oxygen vacancy in amorphous In–Ga–Zn–O (In:Ga:Zn = 5:1:3), mean of the values at the individual sites
functional: HISS
remark: a learned potential made the glass; not checked against measurements
minimum activation energy for a single vacancy jump, charge state +2: 0.68 eV

H at an interstitial site in amorphous In-Zn oxide (In:Zn = 1:2 at. ratio), mean of the values at the individual sites
functional: HISS
remark: a learned potential made the glass; not checked against measurements
lowest single-step proton hopping barrier between O atoms, charge state +1: 0.87 eV

oxygen vacancy in low-density amorphous InGaZnO4 (5.24 g/cm³), mean of the values at the individual sites
functional: hybrid DFT (HSE06)
remark: a learned potential made the glass; not checked against measurements
minimum activation energy for a single vacancy jump, charge state +2: 0.71 eV

(H2)_i in amorphous In–Ga–Zn–O (In:Ga:Zn = 1:4:1), mean over sites next to voids
functional: HISS
remark: a learned potential made the glass; not checked against measurements
minimum Ea for one intersite jump of H2 (q = 0): 1.14 eV
lowest reaction barrier for forming a metal–hydrogen bond and a hydroxyl from H2 in a single step at charge 0: 0.92 eV

O vacancy binding two H atoms in amorphous In-Ga-Zn-O (In:Ga:Zn = 2:1:1), mean of the values at the individual sites
functional: HISS
remark: a learned potential made the glass; not checked against measurements; a larger cell would probably lower r2SCAN's barrier at some sites
smallest single-jump barrier from two H on metal atoms to molecular H2 in the 0 charge state: 1.67 eV

H_O in a-InGaO (In:Ga = 1:1), mean of the values at the individual sites
functional: hybrid DFT (HSE06)
remark: a learned potential made the glass; not checked against measurements; in r2SCAN it would probably ionise first at some sites
minimum barrier for a single hop converting M–H to hydroxyl, q = +1: 1.19 eV
lowest single-jump barrier, M–H → M′–H, charge +1: 1.57 eV

H_i defect in amorphous In-Ga-Zn oxide, cation ratio In:Ga:Zn = 1:1:4, mean of the values at the individual sites
functional: DD-PBE0
remark: a learned potential made the glass; not checked against measurements; in r2SCAN it would probably ionise first at some sites
lowest single-jump barrier, M–H → M′–H, charge -1: 0.73 eV

interstitial H in amorphous Ga-Zn oxide (Ga:Zn = 1:2), mean over sites
functional: DFT (r2SCAN)
remark: a learned potential made the glass; not checked against measurements
lowest single-step proton hopping barrier between O atoms, charge state +1: 0.60 eV

O vacancy in amorphous In–Ga–O with a cation ratio In:Ga of 2:1, mean of the values at the individual sites
functional: HSE06 (relaxed in HSE06)
remark: a learned potential made the glass; not checked against measurements
minimum activation energy for a single vacancy jump, charge state +2: 0.54 eV

oxygen vacancy in amorphous In–Ga–Zn–O (In:Ga:Zn = 3:1:2), mean of the values at the individual sites
functional: HSE06 (relaxed in HSE06)
remark: a learned potential made the glass; not checked against measurements
minimum activation energy for a single vacancy jump, charge state +2: 0.62 eV

single H2 molecule in an interstitial position in amorphous 5:1 In-Zn oxide, mean over sites next to voids
functional: DD-PBE0
remark: a learned potential made the glass; not checked against measurements
lowest reaction barrier for forming a metal–hydrogen bond and a hydroxyl from H2 in a single step at charge 0: 0.71 eV
minimum Ea for one intersite jump of H2 (q = 0): 0.86 eV

single H2 molecule in an interstitial position in amorphous 2:1 Ga-Zn oxide, mean over sites next to voids
functional: HISS
remark: a learned potential made the glass; not checked against measurements
minimum Ea for one intersite jump of H2 (q = 0): 0.78 eV
lowest reaction barrier for forming a metal–hydrogen bond and a hydroxyl from H2 in a single step at charge 0: 0.94 eV

two H sitting in one O vacancy of amorphous Ga2O3, mean of the values at the individual sites
functional: hybrid DFT (HSE06)
remark: a learned potential made the glass; not checked against measurements
smallest single-jump barrier from two H on metal atoms to molecular H2 in the 0 charge state: 1.42 eV
lowest single-jump barrier, M–H → M′–H, charge 0: 0.87 eV
lowest one-step barrier height ΔE‡ from a pair of M–H species to M–H plus hydroxyl (q = 0): 1.39 eV

H at an interstitial site in amorphous In-Ga oxide (In:Ga = 1:5 at. ratio), mean of the values at the individual sites
functional: DFT (r2SCAN)
remark: a learned potential made the glass; not checked against measurements
lowest single-step proton hopping barrier between O atoms, charge state +1: 0.76 eV

H at an interstitial site in amorphous In-Ga oxide (In:Ga = 1:2 at. ratio), mean over 6 sites with 1×In + 1×Ga around each
functional: hybrid DFT (HSE06)
remark: a learned potential made the glass; not checked against measurements; in r2SCAN it would probably ionise first at some sites; a larger cell would probably lower r2SCAN's barrier at most sites
minimum barrier for a single hop converting M–H to hydroxyl, q = -1: 1.42 eV

two H trapped at one O vacancy in amorphous Ga–Zn–O with an Ga:Zn cation ratio of 5:1, mean of the values at the individual sites
functional: HISS
remark: a learned potential made the glass; not checked against measurements
lowest single-jump barrier, M–H → M′–H, charge 0: 0.94 eV
lowest one-step barrier height ΔE‡ from a pair of M–H species to M–H plus hydroxyl (q = 0): 1.65 eV
smallest single-jump barrier from two H on metal atoms to molecular H2 in the 0 charge state: 1.67 eV